In-site Si paired with O-site N in c-In₂O₃ (charge 0, C1 symmetry, local vibrational mode: the highest of 7 found about its light atoms, shared by the defect's Si and N) was studied in HSE06 at r²SCAN's lattice (remark: its lab check passed, but had no case like this; the structure may be metastable in r2SCAN), where its vibrational frequency in the harmonic approximation equals 877 cm⁻¹.
Within HSE06 on r²SCAN geometries, an O atom (bonded to 1 In and 2 Ga; 3.56 Å from the defect) at interstitial H (charge +1; as a hydroxyl; nearest metals Ga at 2.3 Å, Zn at 2.5 Å, Zn at 2.6 Å, Ga at 2.6 Å and Zn at 2.8 Å) in amorphous InGaZnO4 (cooled at 270 K/ps) (remark: such values missed their lab check; a learned potential made the glass; includes a lasting rearrangement of the glass) is found to have an electric quadrupole coupling constant C_Q of the O-17 nucleus of 5.98 MHz.
polar orthorhombic (Pca21) ZrO₂ with Ca on 3.12% of the cation sites and compensating vacancies on 1.56% of the O sites ((111) film at +1% biaxial strain, one quasi-random Zr31CaO63 cell, single domain, axis 1 the long one and 3 along the polarization as counted from fluorite) was studied in DFT-LDA (remark: not checked against measurements), where its piezoelectric charge constant d33,f of a clamped film, perpendicular to the film plane equals -0.51 pm/V.
Within r²SCAN+rVV10, the band of the O-H stretch of hydrogen-bonded OH bonded to Si (the 2nd highest in wavenumber of 3 such; one mode per cell) at the reacting site before the step O-H* + SiMe3Cl → O-SiMe3* + HCl on amorphous SiO2 with 4.1 OH per nm² (1.5 nm² cell) (remark: such values missed their lab check in r2SCAN+rVV10; one small patch, and a learned potential made the glass; rough for a hydrogen-bonded group) is found to have a 0→1 transition wavenumber (Morse oscillator estimate) of 3395 cm⁻¹.
Within HSE06+D3(BJ)//r²SCAN+rVV10, an adsorbed ruthenium cluster of 6 atoms on clean MgO(100) (lowest form found, unreacted with the surface) (remark: the same calculation in r2SCAN+rVV10 missed its lab check; the program warned about an electronic state) is found to have an average adatom–adatom binding energy per atom of the cluster, isolated-adatom reference (positive = attractive) of 2.08 eV, an Eb = (E_slab + n E_atom − E_cluster/slab)/n of 3.38 eV and an energy to split into supported clusters of 4 and 2 atoms of 3.80 eV.
Within PBE0-D3(BJ)//ωB97X-D3(BJ), the gas-phase dissociative electron attachment e⁻ + GeCp(OH) → GeCp + OH⁻ (remark: not checked against measurements) is found to have a thermodynamic threshold (T = 0 K) of 2.62 eV.
Within HSE06 on r²SCAN geometries, an O atom (bonded to 1 In and 3 Zn; 3.33 Å from the defect) at interstitial H (charge -1; as H on metal; nearest metals In at 1.9 Å, Zn at 1.9 Å, Zn at 3.0 Å, In at 3.1 Å and In at 3.3 Å) in amorphous phase of In-Ga-Zn-O with 5:1:6 cation stoichiometry (remark: such values missed their lab check; a learned potential made the glass; usually not the lowest form at this charge) is found to have an electric quadrupole coupling constant C_Q of the O-17 nucleus of 4.10 MHz.
Interstitial N in β-Ga2O3 [C2/m] (net spin 2 μB at charge +1 and 1 μB at charge 0, in a metastable form at charge +1) was studied in HISS (remark: such values missed their lab check), where its E(q = +1, Req of q = 0) − E(q = +1, Req of q = +1) equals 1.50 eV, its Huang–Rhys factor on the q = +1 potential energy surface, starting from the q = 0 structure equals 37, its effective mode energy in charge state +1, one-dimensional +1/0 configuration coordinate equals 36 meV, its E(q = 0, Req of q = +1) − E(q = 0, Req of q = 0) equals 1.67 eV, its Huang–Rhys factor on the q = 0 potential energy surface, starting from the q = +1 structure equals 35 and its effective mode energy in charge state 0, one-dimensional +1/0 configuration coordinate equals 43 meV.
Within rev-vdW-DF2, the reaction Rh(EtCp)(cod)* → Rh(EtCp)* + cod* on Rh(111) (cod: 1,5-cyclooctadiene) (remark: DFT didn't follow the whole path) is found to have a TS Rh···C distance (bond cleavage) of 2.18 Å, an imaginary frequency of the transition state (magnitude, rigid slab) of 183 cm⁻¹, a net adsorbate charge at the transition state from Bader analysis of 0.29 e and a ΔE_ZPE‡ for the forward reaction of -0.14 eV.
Hf₀.₅Zr₀.₅O₂ in the tetragonal P42/nmc structure with Ba replacing 6.25% of the cations, charge-balanced by vacancies on 3.12% of the O sites (clamped to the polar phase's (001) plane at -2% biaxial strain, in its own lowest orientation, one quasi-random Hf15Zr15Ba2O62 cell) was studied in r²SCAN+rVV10 (remark: the tetragonal cell is distorted, and is tetragonal only on average), where its mean Born effective charge on Ba atoms equals 2.85 e, its mean Born effective charge on Hf atoms equals 5.22 e, its mean Born effective charge on Zr atoms equals 5.33 e and its mean Born effective charge on O atoms equals -2.64 e.
F atom elimination from SiFClBr upon gas-phase electron capture to leave the SiClBr⁻ anion was studied in B2GP-PLYP-D3(BJ)//ωB97X-D3(BJ) (remark: not checked against measurements), where its thermodynamic threshold (T = 0 K) equals 3.34 eV.
Within RPBE, phosphorus volume diffusion in crystalline fcc copper (remark: the same calculation in r2SCAN missed its lab check) is found to have a Q = E_f + Em (E_f = 0 if no defect must form) of 1.29 eV.
The reaction Ge-H* + GeH4 → Ge-GeH3* + H2 on Si₀.₅Ge₀.₅(100)-(2×1) with the dangling bond of each dimer atom saturated by one H (1.22 nm² cell, gas at 10 Pa) was studied in transition-state theory on optB88-vdW//r²SCAN+rVV10 (remark: r2SCAN+rVV10 missed its lab check on sticking probabilities; one random arrangement of the alloy), where its log10 of the net turnover frequency in s⁻¹ at 150 °C, neglecting competing reactions equals -16.7, its log10 of the net turnover frequency in s⁻¹ at 250 °C, neglecting competing reactions equals -13.0, its log10 of the net turnover frequency in s⁻¹ at 350 °C, neglecting competing reactions equals -10.5 and its log10 of the net turnover frequency in s⁻¹ at 450 °C, neglecting competing reactions equals -8.7.
Within optB88-vdW//r²SCAN+rVV10, the reaction [Cl]* + Ru(EtCp)2 → EtCp* + [Cl]Ru(EtCp) (Ru(EtCp)2 = bis(ethylcyclopentadienyl)ruthenium) at a full inhibitor layer of trichloro(propyl)silane (bound by Si(nPr)Cl3 → SiC3H7Cl2* + Cl*; 1.7 per nm²), less one molecule per cell, on clean (100)-oriented TiN surface (1.78 nm² cell) (remark: not checked against measurements) is found to have an energy of the separated products relative to the separated reactants of 2.71 eV.
Within scalar-relativistic r²SCAN, an isolated Nb⁰–Ag⁰ atom pair (lowest electronic state found, spin-unrestricted) is found to have a ⟨S²⟩ value at R = 2.2 Å of 6.03 and a ⟨S²⟩ value at R = 2.4 Å of 6.05.
Within ωB97M-V//PBE0-D3(BJ), gaseous LaBr2 is found to have a spin multiplicity of the ground state of 2.